Q: What does ωB97M-V//ωB97X-D3(BJ) give for the H-loss channel forming HSCH⁻ in DEA to gaseous CH2SH (parent molecule: sulfanylmethyl radical) (remark: not checked against measurements)?
A: The minimum energy thermochemically required for the reaction at 0 K is 3.34 eV.

Task: estimate the ωB97M-V//ωB97X-D3(BJ) result for the gas-phase abstraction reaction of SiHCl3 with CH3 to give SiHCl2 and CH3Cl.
Answer: molar reaction enthalpy ΔrH at T = 298 K 113.6 kJ mol⁻¹, molar Gibbs energy change on reaction at 100 °C and a pressure of 1 bar 105.8 kJ mol⁻¹, molar Gibbs energy change on reaction at 200 °C and a pressure of 1 bar 104.1 kJ mol⁻¹, molar Gibbs energy change on reaction at 300 °C and a pressure of 1 bar 102.8 kJ mol⁻¹ and molar Gibbs energy change on reaction at 400 °C and a pressure of 1 bar 101.6 kJ mol⁻¹

Task: estimate the rev-vdW-DF2 result for an ordered monolayer of the silanetriol C8H20O3Si (O-H* + R-Si(OH)3 → O-Si(OH)2R* + H2O, R = octyl) on (0001)-oriented α-Al2O3 with a hydroxylated surface (15.3 bridging OH sites/nm²) (3.41 molecules per nm², 2 per cell) (remark: this kind of calculation missed its lab check; such changes were mostly too negative; the silanes aren't cross-linked).
Answer: Φ_coated − Φ_uncoated (step in E_vac at zero band bending) 1.55 eV

Task: estimate the r2SCAN meta-GGA result for InP (space group F-43m) doped with Mg to 1.2×10²¹ cm⁻³ (6.25% substitution of In) (periodic array of neutral dopants, at the undoped r2SCAN+rVV10 lattice, no spin-orbit coupling) (remark: not checked against measurements).
Answer: distance of the Fermi level below the top of the valence band when as many holes are added to the undoped host's rigid bands 0.273 eV and N(EF) of the undoped host with rigid bands at the same hole concentration 7.1e+21 per eV per cm³

Task: estimate the ωB97M-V//ωB97X-D3(BJ) result for the gas-phase dissociation of the weakly bound complex CHF2I⁻ into CF2I and H⁻ (remark: not checked against measurements).
Answer: reaction energy for dissociation at 0 K 4.56 eV

Q: What does HSE06 on r2SCAN+rVV10 geometries give for a monolayer of SnSe isostructural with SnS (at -2% biaxial strain, uniform polarization reversal at fixed lattice) (remark: not checked against measurements; not at this method's own saddle)?
A: The switching barrier Eb is 33.16 meV per 4-atom cell.

Q: What does r2SCAN+rVV10 give for polar orthorhombic (Pca21) ZrO2 with N on 3.12% of the anion sites and H on 3.12% of the anion sites (stress-free, Zr32O60N2H2 cell)?
A: The average Bader charge of Zr is 2.67 e, the average Bader charge of O is -1.35 e, the average Bader charge of N is -1.68 e and the average Bader charge of H is -0.65 e.

Q: What does r2SCAN + transition-state theory with a kT/h prefactor give for a Ga DB backed by three N atoms near the GaN(0001)/HfO2 interface (0.7 Å into the GaN from interface 1, the Ga face, (0001), of GaN against HfO2, total charge +1, reaction: Ga-H + H on an anion → bare Ga + H2) (remark: one path at one site in one model; not checked against measurements)?
A: The common logarithm of the forward rate coefficient in s⁻¹, with zero-point correction, at 125 °C is 5.9, the common logarithm of the forward rate coefficient in s⁻¹, with zero-point correction, at 400 °C is 9.0, the log10(k_rev/s⁻¹) with zero-point energy correction at 125 °C is 9.2 and the log10(k_rev/s⁻¹) with zero-point energy correction at 400 °C is 11.0.

Q: What does rev-vdW-DF2//r2SCAN+rVV10 give for the reaction Si-H* + SiHCl3 → Si-Cl* + SiH2Cl2 (ligand's swap with surface hydrogen) on H:Si(100)-2×1 with both atoms of every dimer singly terminated (1.18 nm² cell) (remark: not checked against measurements)?
A: The forward barrier from the adsorbed state is 1.43 eV, the energy of the activated complex with the isolated reactants taken as zero is 1.09 eV, the E(TS) − E(adsorbed products) is 1.38 eV and the overall kinetic barrier (largest E_later − E_earlier over all pairs of states, counting desorption) is 1.43 eV.

Task: estimate the HSE06 on r2SCAN geometries result for an O atom (bonded to 3 Ga; 3.04 Å from the defect) at an O vacancy (charge 0; the missing O was bonded to 1 In and 1 Ga; nearest metals Ga at 1.6 Å, In at 1.7 Å, Ga at 2.8 Å, Zn at 3.0 Å and Ga at 3.7 Å) in amorphous indium gallium zinc oxide with an atomic ratio of In:Ga:Zn = 1:4:1 (remark: such values missed their lab check; a learned potential made the glass).
Answer: ¹⁷O C_Q -3.90 MHz

Task: estimate the rev-vdW-DF2//r2SCAN+rVV10 result for the reaction Mo(MeCp)(CO)2(NO) → O* + C8H7MoNO2* (Mo(MeCp)(CO)2(NO) = dicarbonyl(methylcyclopentadienyl)(nitrosyl)molybdenum) on clean (110) surface of molybdenum (1.12 nm² cell) (remark: r2SCAN+rVV10 missed its lab check on barriers).
Answer: transition-state level, with the zero of energy at the separated reactants -6.15 eV

Task: estimate the transition-state theory on rev-vdW-DF2//r2SCAN+rVV10 (no better than guessing on published processes) result for the initial uptake of (ethylcyclopentadienyl)(pyrrolyl)ruthenium with no inhibitor on bare ruthenium(0001) versus amorphous TiO2, OH coverage 4.1 nm⁻² (precursor at 10 Pa) (remark: this method missed its lab check on sticking probabilities; first steps on ideal surfaces, not a film's selectivity; one patch of a glass that a learned potential made; this approach missed its lab check on selectivity; uptake on Ru(0001) may be too high).
Answer: log10 of the ratio of the uptake rate on Ru(0001) to that on TiO2 at 150 °C 0.3

Task: estimate the optB88-vdW//rev-vdW-DF2 result for the reaction HiPr-amd* → iPr-amd* + H* on Si-terminated NiSi2(111) (HiPr-amd: N,N'-diisopropylacetamidine, iPr-amd: N,N'-diisopropylacetamidinate) (remark: not checked against measurements).
Answer: energy of reaction with all species adsorbed separately -0.23 eV

Q: What does r2SCAN meta-GGA give for a Zn atom (bonded to 4 O; 2.78 Å from the defect) at interstitial H (charge -1; as H on metal; nearest metals Zn at 1.7 Å, In at 1.8 Å, Zn at 2.7 Å, Zn at 2.8 Å and Zn at 2.8 Å) in amorphous In-Zn oxide (In:Zn = 1:1) (remark: such values missed their lab check; a learned potential made the glass; usually not the lowest form at this charge)?
A: The C_Q (e²qQ/h) of ⁶⁷Zn is 22.6 MHz and the asymmetry parameter of the nuclear quadrupole interaction is 0.70.

Task: estimate the transition-state theory with Eckart tunneling on r2SCAN-D4//ωB97X-D3(BJ) result for the gas-phase reaction Si(OCH3)3(CH2CH2CH3) + SiH(OSiH3)3 → SiH(OCH3)2(CH2CH2CH3) + Si(OCH3)(OSiH3)3 (second reactant: a molecular model of a hydride; surface modeled: silica) (remark: not checked against measurements).
Answer: log10(k∞/cm³ molecule⁻¹ s⁻¹) at 100 °C -28.0, log10(k∞/cm³ molecule⁻¹ s⁻¹) at 200 °C -25.7, log10(k∞/cm³ molecule⁻¹ s⁻¹) at 300 °C -24.2 and log10(k∞/cm³ molecule⁻¹ s⁻¹) at 400 °C -23.1

Q: What does binary-encounter-Bethe (BEB) theory on Hartree-Fock orbitals with an ωB97M-V threshold give for gaseous ZrMeCl2 (name: dichloro(methyl)zirconium) (remark: not checked against measurements; Hartree-Fock's electronic state may differ from DFT's)?
A: The 50 eV total electron ionisation (EI) cross-section is 13.0 Å², the 70 eV total electron ionisation (EI) cross-section is 13.6 Å², the 100 eV total electron ionisation (EI) cross-section is 13.0 Å², the 200 eV total electron ionisation (EI) cross-section is 10.1 Å², the 500 eV total electron ionisation (EI) cross-section is 5.85 Å² and the 1000 eV total electron ionisation (EI) cross-section is 3.52 Å².